Cu2As (P4/nmm) by r²SCAN → free-carrier plasma frequency 6.3 eV, rms Fermi velocity 0.82 ×10⁶ m/s, sum of the spin-up and spin-down DOS at the Fermi energy 0.32 per eV per atom, Eliashberg coupling constant λ 0.42, electron-phonon coupling parameter for transport 0.46, phonon energy at which the cumulative transport electron-phonon coupling reaches half its total 12 meV
Ta₃CoAl₂C (Fd3̄m) by r²SCAN → free-carrier plasma frequency 2.4 eV, rms Fermi velocity 0.30 ×10⁶ m/s, sum of the spin-up and spin-down DOS at the Fermi energy 0.34 per eV per atom, Eliashberg coupling constant λ 0.27, electron-phonon coupling parameter for transport 0.28, phonon energy at which the cumulative transport electron-phonon coupling reaches half its total 17 meV
CaGa (Cmcm) by r²SCAN → ω_p (E ∥ a) 6.2 eV, plasma energy ħω_p in the b direction 2.4 eV, plasma energy along the c axis 2.9 eV
BiIn₃Te₂ (I4/mmm) by r²SCAN → free-carrier plasma frequency 5.7 eV, rms Fermi velocity 1.05 ×10⁶ m/s, sum of the spin-up and spin-down DOS at the Fermi energy 0.34 per eV per atom, Eliashberg coupling constant λ 0.61, electron-phonon coupling parameter for transport 0.66, phonon energy at which the cumulative transport electron-phonon coupling reaches half its total 9.0 meV
Pt₂SnSi₂ (P6₃/mmc) by PBEsol with spin–orbit coupling → free-carrier plasma frequency 5.5 eV, rms Fermi velocity 0.85 ×10⁶ m/s, sum of the spin-up and spin-down DOS at the Fermi energy 0.28 per eV per atom, Eliashberg coupling constant λ 0.36, electron-phonon coupling parameter for transport 0.37, phonon energy at which the cumulative transport electron-phonon coupling reaches half its total 10 meV
SrAg₂ (Imma) by r²SCAN → free-carrier plasma frequency 4.6 eV, rms Fermi velocity 0.77 ×10⁶ m/s, sum of the spin-up and spin-down DOS at the Fermi energy 0.34 per eV per atom, Eliashberg coupling constant λ 0.19, electron-phonon coupling parameter for transport 0.18, phonon energy at which the cumulative transport electron-phonon coupling reaches half its total 8.6 meV
SmIr₂Ge₂ (P4/nmm) by r²SCAN → free-carrier plasma frequency 4.0 eV, rms Fermi velocity 0.48 ×10⁶ m/s, electron–phonon coupling-weighted log-average phonon energy ħω_log 9.8 meV, α²F(ω)/ω-weighted RMS phonon energy 13 meV, product λ⟨ω²⟩ of electron-phonon coupling strength and mean-square phonon energy 120 meV², phonon energy ħω where cumulative λ(ω) reaches λ/2 9.6 meV
monoclinic Pt₃Si by PBEsol with spin–orbit coupling → free-carrier plasma frequency 1.7 eV, rms Fermi velocity 0.37 ×10⁶ m/s, sum of the spin-up and spin-down DOS at the Fermi energy 0.12 per eV per atom, Eliashberg coupling constant λ 0.09, electron-phonon coupling parameter for transport 0.09, phonon energy at which the cumulative transport electron-phonon coupling reaches half its total 12 meV
Bi4InSe7 (P-3m1) by PBEsol with spin–orbit coupling → free-carrier plasma frequency 1.9 eV, rms Fermi velocity 0.23 ×10⁶ m/s, electron–phonon coupling-weighted log-average phonon energy ħω_log 6.7 meV, α²F(ω)/ω-weighted RMS phonon energy 8.1 meV, product λ⟨ω²⟩ of electron-phonon coupling strength and mean-square phonon energy 210 meV², phonon energy ħω where cumulative λ(ω) reaches λ/2 6.8 meV
HoCd₃ (Cmcm) by r²SCAN → ω_p (E ∥ a) 4.0 eV, plasma energy ħω_p in the b direction 4.7 eV, plasma energy along the c axis 5.5 eV
LaMgPt₄ (F4̄3m) by r²SCAN → free-carrier plasma frequency 4.4 eV, rms Fermi velocity 0.59 ×10⁶ m/s, sum of the spin-up and spin-down DOS at the Fermi energy 0.40 per eV per atom, Eliashberg coupling constant λ 0.54, electron-phonon coupling parameter for transport 0.54, phonon energy at which the cumulative transport electron-phonon coupling reaches half its total 6.0 meV
YHf₂N₃ (P3̄m1) by PBEsol with spin–orbit coupling → ω_p (E ∥ a) 6.9 eV, plasma energy along the c axis 6.8 eV
ZrIn₂ (I4₁/amd) by r²SCAN → free-carrier plasma frequency 3.5 eV, rms Fermi velocity 0.59 ×10⁶ m/s, electron–phonon coupling-weighted log-average phonon energy ħω_log 14 meV, α²F(ω)/ω-weighted RMS phonon energy 16 meV, product λ⟨ω²⟩ of electron-phonon coupling strength and mean-square phonon energy 59 meV², phonon energy ħω where cumulative λ(ω) reaches λ/2 14 meV
WAlB (Cmcm) by r²SCAN → free-carrier plasma frequency 3.5 eV, rms Fermi velocity 0.54 ×10⁶ m/s, electron–phonon coupling-weighted log-average phonon energy ħω_log 25 meV, α²F(ω)/ω-weighted RMS phonon energy 38 meV, product λ⟨ω²⟩ of electron-phonon coupling strength and mean-square phonon energy 350 meV², phonon energy ħω where cumulative λ(ω) reaches λ/2 21 meV
BaSn3 (P63/mmc) by PBEsol with spin–orbit coupling → free-carrier plasma frequency 4.8 eV, rms Fermi velocity 0.83 ×10⁶ m/s, sum of the spin-up and spin-down DOS at the Fermi energy 0.39 per eV per atom, Eliashberg coupling constant λ 0.58, electron-phonon coupling parameter for transport 0.68, phonon energy at which the cumulative transport electron-phonon coupling reaches half its total 8.3 meV
ScAl₃ (P6₃/mmc) by r²SCAN → free-carrier plasma frequency 4.3 eV, rms Fermi velocity 0.72 ×10⁶ m/s, sum of the spin-up and spin-down DOS at the Fermi energy 0.24 per eV per atom, Eliashberg coupling constant λ 0.19, electron-phonon coupling parameter for transport 0.20, phonon energy at which the cumulative transport electron-phonon coupling reaches half its total 30 meV